DFT results

Compound  Symmetry  Method  Result
tetragonal Cu2HgBr4  No. 121  LDA  ΔHf -0.58 eV atom⁻¹
trigonal TaZrC  No. 156  revTPSS  V/N 15.1 A^3/atom